Calculated properties

Compound	Space group	Theory	Remark	ΔE$_f$ [eV/atom]	experiment
KSrSb	No. 129	rVV10	-	-0.8	-
ZrNi$_2$In	No. 194	r²SCAN	-	-0.4	-
ScAgCuSn	No. 216	BEEF-vdW	-	-0.2	-
CaHfO3	Cmcm	HSE	doubtful: two programs disagree under PBEsol	-3.4	CaHfO3 (Pnma): formation enthalpy = -3.755 eV/atom (298 K)
Y$_2$RuSi$_2$	No. 127	r2SCAN-L	-	-0.8	-
SrZnCdF$_6$	No. 149	GGA-PBEsol	-	-2.8	-
LaYSn$_2$	No. 123	HSE	-	-0.8	-
RuPt	R-3m	PET-OMat-S (machine-learned potential)	-	0.0	-